Computed values

## monoclinic Ni4Cd3Ge3 [P2/m, #10], at a pressure of 5 GPa
PBEsol results
longest Cd bond length in the first coordination shell: 3.080 Å
(V − V0)/V0: -3.693 %